First-principles data

PBE0-D3(BJ)//ωB97X-D3(BJ) run on the gas-phase ion-pair formation e⁻ + AlCl3(NMe3) → AlCl2(NMe3)⁺ + Cl⁻ + e⁻ (remark: not checked against measurements) finished: thermochemical threshold energy at 0 K = 7.62 eV
r2SCAN-D4//ωB97X-D3(BJ) run on gas-phase dissociative ionization e⁻ + triaz → (CH3)2CHNN + NiPr⁺ (rearranged) + 2 e⁻, parent molecule: the neutral radical of the 1,3-diisopropyltriazenido ligand (remark: not checked against measurements) finished: thermochemical threshold energy at 0 K = 8.14 eV
PBE0-D3(BJ)//ωB97X-D3(BJ) run on HfCl(OH)⁻ + Cl dissociation channel of electron attachment to an isolated HfCl2(OH) molecule (remark: not checked against measurements) finished: thermochemical threshold energy at 0 K = 4.46 eV
r2SCAN-D4//ωB97X-D3(BJ) run on gas-phase dissociative electron attachment e⁻ + InCl2(Me-amd) → InCl(Me-amd) + Cl⁻, Me-amd: N,N'-dimethylacetamidinato (remark: not checked against measurements) finished: thermochemical threshold energy at 0 K = 0.40 eV
PBE0-D3(BJ)//ωB97X-D3(BJ) run on gas-phase dissociative electron attachment e⁻ + Zn(OiPr) → Zn + OiPr⁻ (remark: not checked against measurements) finished: thermochemical threshold energy at 0 K = -0.42 eV
ωB97M-V//ωB97X-D3(BJ) run on gas-phase dissociative ionization e⁻ + SiCp → Si + Cp⁺ + 2 e⁻ (remark: not checked against measurements) finished: thermochemical threshold energy at 0 K = 11.40 eV
PBE0-D3(BJ)//ωB97X-D3(BJ) run on the gas-phase dissociative electron attachment e⁻ + HfCl(OMe) → Hf(OMe) + Cl⁻ (remark: not checked against measurements; the spin-orbit correction may lower a closed shell slightly too much) finished: thermochemical threshold energy at 0 K = 1.60 eV
r2SCAN-D4//ωB97X-D3(BJ) run on electron-impact polar dissociation of SeI gas to I⁻ + Se⁺ (remark: not checked against measurements) finished: thermochemical threshold energy at 0 K = 8.93 eV
B2GP-PLYP-D3(BJ)//ωB97X-D3(BJ) run on the gas-phase dissociative ionization e⁻ + CoCl(OH) → CoCl + OH⁺ + 2 e⁻ (remark: not checked against measurements; spin-contaminated; an electronic state is unsure) finished: thermochemical threshold energy at 0 K = 17.46 eV
PBE0-D3(BJ)//ωB97X-D3(BJ) run on gas-phase dissociative electron attachment e⁻ + AlH2Ph → AlH2⁻ + Ph (remark: not checked against measurements) finished: thermochemical threshold energy at 0 K = 2.80 eV
r2SCAN-D4//ωB97X-D3(BJ) run on gas-phase dissociative ionization e⁻ + AsH2(OEt) → AsH(OEt) + H⁺ + 2 e⁻ (remark: not checked against measurements) finished: thermochemical threshold energy at 0 K = 16.50 eV
r2SCAN-D4//ωB97X-D3(BJ) run on gas-phase electron-impact dissociative ionization Mo(CF3)F5 + e⁻ → F⁺ + Mo(CF3)F4 + 2e⁻ (remark: not checked against measurements) finished: thermochemical threshold energy at 0 K = 21.41 eV
r2SCAN-D4//ωB97X-D3(BJ) run on the gas-phase ion-pair formation e⁻ + SiMe2(NHMe) → SiMe(NHMe)⁺ + CH3⁻ + e⁻ (remark: not checked against measurements) finished: thermochemical threshold energy at 0 K = 9.71 eV
ωB97M-V//ωB97X-D3(BJ) run on the gas-phase dissociative ionization e⁻ + As(SH)2 → As(SH) + SH⁺ + 2 e⁻ (remark: not checked against measurements) finished: thermochemical threshold energy at 0 K = 12.92 eV
PBE0-D3(BJ)//ωB97X-D3(BJ) run on gas-phase electron-impact dissociative ionization RuF2(CO)4 + e⁻ → CO⁺ + RuF2(CO)3 + 2e⁻ (remark: not checked against measurements) finished: thermochemical threshold energy at 0 K = 14.98 eV
B2GP-PLYP-D3(BJ)//ωB97X-D3(BJ) run on the gas-phase dissociative electron attachment e⁻ + Hf(NMe2)(OH)2 → Hf(NMe2)(OH) + OH⁻ (remark: not checked against measurements) finished: thermochemical threshold energy at 0 K = 3.74 eV
PBE0-D3(BJ)//ωB97X-D3(BJ) run on the gas-phase dissociative ionization e⁻ + WOF → WO + F⁺ + 2 e⁻ (remark: not checked against measurements; a ground state's spin is unsure) finished: thermochemical threshold energy at 0 K = 23.41 eV
CCSD(T)//ωB97X-D3(BJ) run on SbF2⁻ + H dissociation channel of electron attachment to an isolated SbHF2 molecule (remark: not checked against measurements) finished: thermochemical threshold energy at 0 K = 1.32 eV
PBE0-D3(BJ)//ωB97X-D3(BJ) run on gas-phase dissociative ionization e⁻ + AlMe(OMe) → AlMe⁺ + OCH3 + 2 e⁻ (remark: not checked against measurements) finished: thermochemical threshold energy at 0 K = 10.96 eV
B2GP-PLYP-D3(BJ)//ωB97X-D3(BJ) run on gas-phase electron-impact dissociative ionization InCl2(OH2) + e⁻ → Cl⁺ + InCl(OH2) + 2e⁻ (remark: not checked against measurements) finished: thermochemical threshold energy at 0 K = 14.87 eV
ωB97M-V//ωB97X-D3(BJ) run on gas-phase dissociative ionization e⁻ + CH2=C=CH2 → CH2C≡CH + H⁺ + 2 e⁻, parent molecule: allene finished: thermochemical threshold energy at 0 K = 17.33 eV
B2GP-PLYP-D3(BJ)//ωB97X-D3(BJ) run on dissociative electron capture by gaseous HCHO to give CH2 + O⁻ (remark: not checked against measurements) finished: thermochemical threshold energy at 0 K = 6.18 eV
B2GP-PLYP-D3(BJ)//ωB97X-D3(BJ) run on gas-phase electron-impact dissociative ionization NiH2 + e⁻ → H⁺ + NiH + 2e⁻ (remark: not checked against measurements; a ground state's spin is unsure; spin-contaminated) finished: thermochemical threshold energy at 0 K = 15.78 eV
PBE0-D3(BJ)//ωB97X-D3(BJ) run on gas-phase electron-impact dissociative ionization SnCl(NH2)3 + e⁻ → Cl⁺ + Sn(NH2)3 + 2e⁻ (remark: not checked against measurements) finished: thermochemical threshold energy at 0 K = 16.82 eV